First-principles data

| Compound | System | Theory | Remark | Solution energy (taking up monoclinic NbON and giving off monoclinic HfO2) [eV per Nb] | Magnitude of the change in the vacuum-level step ΔE_vac due to doping [eV] |
|---|---|---|---|---|---|
| unsupported (101) nanosheet comprising 6 cationic layers of t-HfO2 (P42/nmc) | indexed on a 3.6 × 3.6 × 5.2 Å cell, bare, doped with 1 Nb for Hf and 1 N for O per 45 Å² cell, dopants in the middle layers | r2SCAN+rVV10 | not checked against measurements; the doped film is only metastable | 0.560 | 0.03 |